First-principles data

amorphous Si₄₀C₄₄H₆₀ (SiC:H, [H] = 42 at.%), reaction Si-CH3 + H2S → Si-SH + CH4 of one molecule with one Si-CH3 bond, at one 1.85 Å bond picked for a low transition state, with the attacked Si bonded to 4 C, and the leaving C to 3 H and 1 Si at angles of 105°, 111° and 116° to the bond, in the product; r²SCAN+rVV10 (remark: the glass is a bond-switching model); distance from the attacked Si to the molecule's S 2.13 Å